Computed values

Calculations on a neutral Sb atom on As's site in adsorbate-free c(4×4)β GaAs(001) (lateral cell area of 1.28 nm²) with r2SCAN+rVV10 yield an average antimony–host bond length in the first atomic layer of the surface of 2.70 Å, a mean length of the Sb atom's bonds to the host (in the second atomic layer (a fourfold site next to two anions)) of 2.66 Å, a mean length of the Sb atom's bonds to the host (in the second atomic layer (a threefold site next to one anion)) of 2.66 Å, a mean length of the Sb atom's bonds to the host (in the fourth atomic layer) of 2.62 Å, a mean Sb-host bond distance (Sb in the 6th atomic layer) of 2.58 Å and a mean length of the Sb atom's bonds to the host (in the eighth atomic layer) of 2.59 Å.
With r2SCAN+rVV10, we obtain for the reaction Sb (adatom) + Ge (top layer) → Sb (top layer) + Ge (adatom) (incorporation of an adatom) on clean Ge(001)-2×1 (2.56 nm² cell) a d_avg(Sb–host) for the Sb adatom's bonds of 2.68 Å and an average distance from the top-layer Sb atom to its bonded host neighbors of 2.68 Å.
Calculations on a neutral Sb atom on Si's site in H/Si(001)-(2×1) surface subjected to −3.0% in-plane biaxial strain (lateral cell size 2.22 nm²) with r2SCAN+rVV10 (remark: a state is metallic, and so sensitive to the k-mesh) yield a mean length of the Sb atom's bonds to the host (in the top atomic layer) of 2.57 Å, a mean length of the Sb atom's bonds to the host (in the second atomic layer) of 2.55 Å, a mean length of the Sb atom's bonds to the host (in the third atomic layer (between the dimer rows)) of 2.55 Å, a mean length of the Sb atom's bonds to the host (in the third atomic layer (under a dimer row)) of 2.54 Å, a mean length of the Sb atom's bonds to the host (in the fourth atomic layer (between the dimer rows)) of 2.55 Å and a mean length of the Sb atom's bonds to the host (in the fourth atomic layer (under a dimer row)) of 2.51 Å.